{"compound": "Th2N2Te", "space_group": "I4/mmm", "system": "(001) facet", "method": "r²SCAN+rVV10", "surface energy per unit area [J/m2]": 0.92}
{"compound": "BiBrCl6", "space_group": "C2", "system": "(001) facet", "method": "vdW-DF3-opt2", "surface energy per unit area [J/m2]": 0.08}
{"compound": "Be4P6N12S", "space_group": "P1", "system": "(01-1) facet", "method": "r²SCAN", "remark": "may be polar", "surface energy per unit area [J/m2]": 1.68}
{"compound": "Ru2VGa", "space_group": "Fm-3m", "system": "(311) facet", "method": "r²SCAN+rVV10", "surface energy per unit area [J/m2]": 3.43}
{"compound": "RhPb", "space_group": "Pm-3m", "system": "(210) facet", "method": "r²SCAN+rVV10", "remark": "perhaps lowered by a distortion", "surface energy per unit area [J/m2]": 0.61}
{"compound": "TbBe2Si2", "space_group": "I4/mmm", "system": "(112) facet", "method": "r²SCAN", "surface energy per unit area [J/m2]": 0.83}
{"compound": "YScS3", "space_group": "Pnma", "system": "(101) facet", "method": "r²SCAN+rVV10", "surface energy per unit area [J/m2]": 0.94}
{"compound": "Ba2Pt2Cd", "space_group": "Immm", "system": "(001) surface", "method": "GGA-PBE", "surface energy per unit area [J/m2]": 0.46}
{"compound": "RbPd2P2", "space_group": "I4/mmm", "system": "(110) surface", "method": "r²SCAN", "surface energy per unit area [J/m2]": 0.47}
{"compound": "KPt3", "space_group": "Pm-3m", "system": "(211) facet", "method": "r²SCAN+rVV10", "surface energy per unit area [J/m2]": 0.49}
{"compound": "Pd2B", "space_group": "Pnnm", "system": "(110) surface", "method": "GGA-PBE", "surface energy per unit area [J/m2]": 1.28}
{"compound": "BaAu2", "space_group": "P6/mmm", "system": "(20-21) facet", "method": "GGA-PBE", "surface energy per unit area [J/m2]": 0.53}